Q: What does PET-MAD-S 1.6 (machine-learned potential) give for PbSr₃F₈ (No. 12)?
A: The lowest optical phonon at the zone centre (negative if imaginary) is 63.26 cm⁻¹.

Q: What does PBE give for Ta6CN2 (P312)?
A: The formation energy is -0.8 eV/atom.